Simulation summary

| crystal | space group | system | functional | remark | surface energy [J m-2] | lab value |
|---|---|---|---|---|---|---|
| La7N14NaZr6 (3-1-24) surface | No. 148 | - | DFT (r2SCAN) | - | 0.83 | - |
| MgO (magnesium oxide) | No. 187 | (10-11) surface | DFT (r2SCAN) | may be polar | 1.92 | MgO (phase not stated): surface energy 1.2 J/m² (single crystal, 77 K, approximate mean effective surface energy to initiate cleavage, pre-cracked and tested at -196 C, double-cantilever beam cleavage) |
| Nb6O11Si2 (001) surface | No. 12 | - | DFT (r2SCAN) | - | 1.07 | - |
| CsCdZn3Ga3Al2Te3Se9 | P1 | (011) surface | r2SCAN+rVV10 | - | 0.51 | - |
| SrSO4 | I41/a | (112) surface | DFT (r2SCAN) | - | 0.50 | - |
| Al2CS (130) surface | No. 21 | - | DFT (r2SCAN) | may be polar | 1.62 | - |
| Cu3PO4 (copper(I) phosphate) | No. 31 | (110) surface | r2SCAN+U+rVV10 | - | 0.68 | - |
| B2CS (010) surface | No. 26 | - | DFT (r2SCAN) | - | 0.28 | - |
| Ga3Mg3Ni (001) surface | No. 12 | ISPIN = 1 | DFT (r2SCAN) | - | 0.89 | - |
| ordered Ga0.5Al1.5Te3 (011) surface | No. 1 | - | r2SCAN+rVV10 | may be polar | 0.51 | - |
| Be2Ga2Al4O11 | C2/c | (001) surface | DFT (PBEsol) | - | 1.30 | - |
| Ag2SbSm5 (310) surface | No. 140 | - | r2SCAN+rVV10 | - | 1.13 | - |
| Ba10Au3I17 | P21/m | (001) surface, another cut | r2SCAN+rVV10 | - | 0.39 | - |
| Fe2MnNi (001) surface | No. 123 | - | DFT (r2SCAN) | - | 2.11 | - |
| CoGa4 (11-26) surface | No. 166 | ISPIN = 1 | DFT (r2SCAN) | - | 1.10 | - |
| GaO12Ti3Tl9 (001) surface | No. 4 | - | DFT (r2SCAN) | - | 0.11 | - |
| Cd2F6Hg (11-20) surface | No. 174 | - | r2SCAN+rVV10 | - | 0.80 | - |
| L12-ordered NiPt3 (221) surface | - | - | DFT (r2SCAN) | - | 1.91 | - |
| monoclinic cupric oxide (110) surface | - | - | r2SCAN+U+rVV10 | - | 1.70 | - |
| AgAl6Au2 (0001) surface | No. 164 | - | DFT (r2SCAN) | - | 1.19 | - |
| TaIrSn | F-43m | (111) surface | r2SCAN+rVV10 | may be polar | 2.37 | - |
| Co8Re (110) surface | No. 139 | - | DFT (r2SCAN) | - | 2.42 | - |
| Sr2Cu2ZnO2Te2 | I4/mmm | (103) surface | DFT (r2SCAN) | - | 0.58 | - |
| MnCH3PO3·H2O (010) surface | No. 31 | - | r2SCAN+U+rVV10 | - | 0.08 | - |
| GaLaSb2 (111) surface | No. 20 | - | r2SCAN+rVV10 | - | 0.82 | - |
| Cu5Ir9Mg2Ni4 (10-14) surface | No. 160 | - | DFT (r2SCAN) | - | 1.91 | - |
| Ga2S3 (gallium(III) sulfide) | No. 12 | (100) surface | DFT (r2SCAN) | - | 0.14 | - |
| AlMn2O6 (130) surface | No. 60 | - | DFT (r2SCAN) | - | 1.16 | - |
| Cl12La2Zn3 (10-2) surface | No. 15 | - | r2SCAN+rVV10 | - | 0.34 | - |
| Ba4O5Ru (001) surface | No. 71 | - | DFT (r2SCAN) | - | 0.45 | - |
| LiO6Pr2Ta (10-1) surface | No. 14 | - | DFT (r2SCAN) | - | 1.05 | - |
| Ba4Zn4Ge19 | R3c | (01-11) surface | DFT (r2SCAN) | perhaps lowered by a distortion | 0.81 | - |